Computed values

DFT (PBEsol) predicts that randomly placed Mn atoms on Cu sites in Cu (Fm-3m) (2.9 per 100 lattice sites, begun with parallel moments) (remark: from only two cells) has a typical nearest-neighbour Mn–Mn separation of 4.18 Å, a typical distance d(Mn–Cu) to the closest Cu atom of 2.52 Å and a typical nearest-neighbour Cu–Cu separation of 2.50 Å.